Calculated properties

formula  symmetry  case  theory  workfunction [eV]
(111)-oriented Al$_2$Y$_6$N surface  Fm-3m  -  r2SCAN+rVV10  3.63
(10-14)-oriented In$_2$Rh$_3$Y surface  P-3m1  -  DFT-r2SCAN  4.09
(021)-oriented Ti$_2$HfN surface  Cmmm  -  DFT-r2SCAN  3.49
(20-1)-oriented Bi$_4$K$_4$Cs surface  C2/m  -  r2SCAN+rVV10  2.37
(010)-oriented RhMg$_2$Ge$_2$ surface  C2/m  -  DFT-r2SCAN  4.20
(100)-oriented post-spinel Ru$_2$NaO$_4$ surface  -  -  DFT-r2SCAN  3.35
LuNiBC  P4/nmm  (110) surface, no spin  DFT-r2SCAN  3.69
(510)-oriented Ni$_4$Ca$_3$Ge$_4$ surface  Immm  spin polarization neglected  DFT-r2SCAN  3.19
(210)-oriented β-MnB surface  -  -  DFT-r2SCAN  4.89
(111)-oriented BiSnKCs surface  Pbcm  -  r2SCAN+rVV10  2.31
(201)-oriented TaGe surface  P2$_1$3  -  DFT-PBEsol  4.38
(0001)-oriented Mo$_2$VTi$_2$ surface  R-3m  -  DFT-PBEsol  3.60
(10-1)-oriented RuTh$_3$Te$_2$ surface  C2/m  -  r2SCAN+rVV10  3.38
(100)-oriented GaPt$_6$Fe$_5$ surface  Immm  -  DFT-r2SCAN  4.85
(100)-oriented La$_5$Ge$_4$ surface  Pnma  -  DFT-r2SCAN  2.52
(103)-oriented SnNi$_2$LaSb surface  P4/nmm  spin polarization neglected  DFT-r2SCAN  4.01
(110)-oriented Cr$_3$Si$_4$ surface  I4/mmm  spin polarization neglected  DFT-PBEsol  4.55
(219)-oriented Mo$_4$W$_3$Nb$_2$ surface  I4/mmm  -  DFT-r2SCAN  4.01
(010)-oriented MnZrGe$_2$ surface  Pbam  -  DFT-r2SCAN  3.64
RbMo3S3  P63/m  (10-10) surface  DFT-PBEsol  2.89
(511)-oriented Ga$_2$Ta surface  Cmmm  -  DFT-r2SCAN  4.48
(100)-oriented CoPrSbH surface  P4/nmm  -  DFT-r2SCAN  3.47
(0001)-oriented ZnRh$_3$Sr$_2$ surface  R-3m  -  DFT-r2SCAN  2.12
ε-Ag3Sn  Pmmn  (001) surface  DFT-PBEsol  4.40
(010)-oriented In$_{11}$Ni$_6$Nd$_5$ surface  Cmmm  spin polarization neglected  DFT-r2SCAN  4.14
(011)-oriented Zr$_4$HfC$_4$ surface  P-1  -  DFT-r2SCAN  2.90
VFe3Si2  P-3m1  (11-20) surface  DFT-r2SCAN  4.60
(112)-oriented CuZr$_4$Ge surface  I422  -  DFT-r2SCAN  3.54
(110)-oriented Ga$_2$Co$_3$ surface  P4/mmm  -  DFT-r2SCAN  4.84
ScCl  R-3m  (0001) surface  r2SCAN+rVV10  4.18
(10-2)-oriented In$_5$Hg$_4$Se surface  R-3m  -  r2SCAN+rVV10  4.07
(010)-oriented BiSc$_2$Te surface  Pbcm  -  DFT-r2SCAN  4.13